Calculated properties

Crystal	Case	Theory	Remark	Result
vacuum-separated Hf0.5Zr0.5O2 (101) slab containing 10 cation planes and constructed from the non-centrosymmetric orthorhombic structure (space group Pca2_1)	polar axis c, Hf and Zr in alternate planes, bare	r2SCAN+rVV10	not checked against measurements; includes the effect of the field from its faces' net charge	excess energy per surface area (mean of both faces, relative to the crystal) 2.268 J/m²; energy relative to the bulk monoclinic (P21/c) phase 559.6 meV per cation
Pbcn ZrO2 (011) slab in vacuum (3 cation layers)	indexed on a 5.0 × 5.6 × 5.2 Å cell, bare	LDA on r2SCAN+rVV10 geometries	not checked against measurements; the Pbcn crystal isn't quite a minimum; the film left that phase as it relaxed, and what it became depends on the search	excess energy per surface area (mean of both faces, relative to the crystal) 1.496 J/m²; energy relative to the bulk monoclinic (P21/c) phase 1394.1 meV per cation; magnitude of the difference between its faces' vacuum levels 0.00 eV